{"compound": "[In(H₂PO₄)₂(H₂O)₄]⁺ dissolved in water", "system": "octahedral, singlet, ligand bound by 2 phosphoryl O, protonated at phosphoryl O ×4; ligand, in any protonation state: phosphate", "method": "B3LYP-D4/C-PCM with 12 explicit outer waters", "dav(In–O_phosphoryl) [Å]": 2.109, "d_avg(In–OH₂) [Å]": 2.227, "number of H-bonds donated to outer-shell waters": 9, "no. of H-bonds accepted from outer H₂O": 6}
{"compound": "[In(H₂P₂O₇)(H₂O)₅]⁺ dissolved in water", "system": "octahedral, singlet, ligand bound by 1 phosphoryl O, protonated at phosphoryl O ×2; ligand, in any protonation state: pyrophosphate", "method": "B3LYP-D4/C-PCM with 12 explicit outer waters", "dav(In–O_phosphoryl) [Å]": 2.108, "d_avg(In–OH₂) [Å]": 2.204, "number of H-bonds donated to outer-shell waters": 10, "no. of H-bonds accepted from outer H₂O": 7}